- gas-phase reaction SbH2(SiH3) → SbH2 + SiH3: PBE0-D3(BJ) bond-breaking enthalpy at 298 K 241.1 kJ mol⁻¹, reaction entropy at 298 K and 1 bar 146 J/(mol K)
- HF-induced Si–N bond scission at the Si(NH2)2-NH unit of the silicon nitride model ring Si(NH2)2NH(SiH2NH)2 in water, plus 3 explicit H2O, etchant conc. 1 M, proceeding associatively: PBE0-D3(BJ)/SMD//B3LYP-D4 (remark: this method missed its lab check; probably overstates the barrier, as another protonated group would leave first; ωB97M-V's Si-N barriers are far below those from measured etch rates) ΔG‡(25 °C, largest rise from reactants or any earlier minimum) 39.0 kJ mol⁻¹, log10 of the Eyring rate constant per bond (s⁻¹) at 25 °C and 1 M etchant 6.0
- the gas-phase dissociative electron attachment e⁻ + TaCl5(SMe2) → TaCl4(SMe2)⁻ + Cl: PBE0-D3(BJ)//ωB97X-D3(BJ) (remark: not checked against measurements) thermodynamic energy threshold E_thr at 0 K 1.97 eV
- lanthanum-doped wurtzite AlN (8.33% of cation sites), (0001) film, +2% biaxial strain, one Al44La4N48 SQS, single-domain: PBEsol (remark: the same calculation in r2SCAN+rVV10 missed its lab check) out-of-plane d33,f of a substrate-clamped film 7.75 pm/V
- SiO2(101) (α-cristobalite, single SiOH: 4.9 nm⁻²), Co atom (in a molecule with no bond to the surface; bonded to 7 C) of intact adsorbed CoCp(CO)2, adsorbate coverage of 0.61 per nm²: PBEsol ΔSCF on r²SCAN+rVV10 geometries (remark: its lab check passed, but had no case like this; its calibration, in a metal, may not carry over; less sure for a transition metal in a compound) Co 2p3/2 core-level binding energy (CLBE, from the surface's pre-adsorption vacuum level, aligned to one measured peak) 786.79 eV
- F occupying the oxygen site in amorphous 2:1:1 In-Ga-Zn oxide, O site, first-shell In at 2.10, 2.17, 2.19 and 2.38 Å in the undefected cell: DD-PBE0 (remark: a learned potential made the glass; not checked against measurements; one site in one model; the ion has left its site, so it's more like an interstitial near a neutral vacancy) (-1/+1) charge transition level below the CBM -0.33 eV
- P21/c HfO2 with 12.5% of the cations replaced by Lu, charge-balanced by O vacancies at 3.12% site concentration, zero stress, one Hf28Lu4O62 special quasirandom structure (SQS): PBEsol (remark: not checked against measurements) direction-averaged optical permittivity 4.80
- single Mg adatom on suspended graphene with a Stone–Wales (55-77) defect: HSE06+rVV10 on r²SCAN+rVV10 geometries (remark: the same calculation in r2SCAN+rVV10 missed its lab check) Eb at the lowest-energy site, relative to the free atom (positive = bound) 0.00 eV, penetration transition-state energy vs. free atom 5.40 eV, energy relative to an adatom on the pristine sheet at its deepest site 0.17 eV, ΔETS for passing through the sheet (ref. adatom on pristine sheet) 5.57 eV
- an isolated pair of neutral Ar and Sr atoms, lowest electronic state found, spin-unrestricted: scalar-relativistic Hartree-Fock (remark: unlike r2SCAN's) number of spin-up minus spin-down electrons with the atoms 0.35 Å apart 2, number of spin-up minus spin-down electrons with the atoms 0.9 Å apart 2
- the aqueous conversion of [CeF3(OH)]⁻ (tetrahedral, doublet) to [CeF3(OH)(H2O)]⁻ (trigonal bipyramidal, doublet), balanced by liquid water: LC-ωPBE-D3(BJ)/SMD//B3LYP-D4 with no outer waters (remark: not checked against measurements) standard ΔG at 25 °C 7.2 kJ mol⁻¹
- H-terminated Si0.5Ge0.5(100)-(2×1) with one H per dimer atom, etch step (*Ge)2(*SiH)GeH + Br(g) → (*Ge)2(*SiH)Ge• + HBr(g) (Br• taking H), simulation cell of 1.22 nm²: HSE06-D3(BJ)//r²SCAN+rVV10 with a CCSD(T) cluster correction (remark: not checked against measurements; one random arrangement of the alloy) desorption energy of the gas-phase product 0.19 eV
- amorphous In-Ga-Zn oxide (In:Ga:Zn = 1:1:4), O atom (of a hydroxyl; neighbours Zn at 2.01 Å (which has 4 O), Zn at 2.09 Å (5 O), In at 2.21 Å (6 O); H at 0.974 Å; 0.97 Å from the defect) at interstitial H (charge +1; as a hydroxyl; nearest metals Zn at 2.3 Å, Zn at 2.5 Å, Zn at 2.5 Å, In at 2.6 Å and Ga at 2.7 Å), 1 eV broadening, energy scale calibrated to ZnO's measured peak: r²SCAN with half a core hole (remark: not checked against measurements; a learned potential made the glass) O K-edge XANES peak height (absolute cross section, peak 1 of 3) 1.21 Mb, O K-edge XAS peak cross-section (peak 2 of 3) 1.11 Mb, photoabsorption cross-section σ at the 3rd of 3 O K-edge peaks 0.73 Mb
- H-terminated Si(100)-(2×1) (one H per dimer atom), etch step (*Si)SiBr3 → *SiBr + SiBr2(g) (SiBr2 leaving; once the site has reacted with 2 HBr), simulation cell of 1.18 nm²: RPBE//r²SCAN+rVV10 (remark: r2SCAN+rVV10 missed its lab check on desorption; may include the relief of strain in an etched pit) reaction energy E_rxn with the separated products as the final state 0.49 eV, desorption energy of the gas-phase product -0.18 eV
- cubic Ru-Al compound RuAl (space group Pm-3m), point defect S(i), most favorable position, S surrounded by 2 Al and 4 Ru atoms, with respect to S in gaseous S2: r2SCAN (remark: not checked against measurements) solution energy without ZPE correction 2.19 eV, E_sol (with ZPE) 2.25 eV
- gaseous BH(NEtMe), name: (ethylmethylamido)hydridoboron: CCSD(T)//ωB97X-D3(BJ) (remark: not checked against measurements) IE_v 7.43 eV, IP_ad 6.22 eV
- the reaction Ti(CH3CH(CH3)O)3N* → Ti(CH3CH(CH3)O)3* + N* on N/Ti-terminated TiN(100): rev-vdW-DF2 (remark: this method puts whole depositions too far uphill) surface reaction energy ΔE, each adsorbate in its own cell 2.33 eV